Simulation summary

1. rhombohedral Tb7MnBr12 [R-3, rhombohedral]: r2SCAN+rVV10 (remark: may be too low, without LO-TO splitting) highest phonon frequency ω_max 229 cm-1
2. hexagonal RuBe2 [P63/mmc, hexagonal]: r2SCAN Ru RMS displacement per axis at 298 K 0.057 angstrom, Be RMS displacement per axis at 298 K 0.074 angstrom
3. monoclinic protactinium oxytribromide [C2/m, monoclinic], 300 K: r2SCAN+rVV10 lattice thermal conductivity along the a axis within a single 100 nm grain 0.27 W m⁻¹ K⁻¹, lattice thermal conductivity along the b axis within a single 100 nm grain 2.8 W m⁻¹ K⁻¹, κL ∥ c (within one 100 nm grain) 0.28 W m⁻¹ K⁻¹
4. paracostibite cobalt antimony sulfide: r2SCAN lattice vibrational free energy at 50 K 43 meV/atom, lattice vibrational free energy at 100 K 41 meV/atom, lattice vibrational free energy at 200 K 28 meV/atom, lattice vibrational free energy at 298 K 6 meV/atom, lattice vibrational free energy at 600 K -103 meV/atom, lattice vibrational free energy at 1000 K -306 meV/atom